Simulation summary

r2SCAN+rVV10 predicts that 1L Al2S2Se (α-In2Se3 prototype, bottom→top S-Al-S-Al-Se) (the polar form is the one with its fourfold metal below, uniform polarization reversal at fixed lattice, starting with the fourfold metal below and sixfold above, s is the path length over all atoms) (remark: not checked against measurements) has a height of the middle anion above the metals' mean at s = 0.33 Å of 0.33 Å, a height of the middle anion above the metals' mean at s = 0.66 Å of 0.30 Å, a height of the middle anion above the metals' mean at s = 1 Å of 0.27 Å, a height of the middle anion above the metals' mean at s = 1.34 Å of 0.21 Å, a height of the middle anion above the metals' mean at s = 1.67 Å of 0.15 Å and a height of the middle anion above the metals' mean at s = 2.02 Å of 0.07 Å.